[r2SCAN+rVV10] α-cristobalite SiO2(101) terminated by 4.9 non-geminal single silanol groups per nm², reaction O-Mo(NtBu)2(NMe2)* + H2O → O-Mo(NtBu)(NHtBu)(NMe2)(OH)* (addition across a double bond; following O-H* + Mo(NtBu)2(NMe2)2 → O-Mo(NtBu)2(NMe2)* + HNMe2; the grafted Mo is bonded to one O of the surface), 1.63 nm² surface cell: H-O bond length of the newly formed bond in the product = 1.01 Å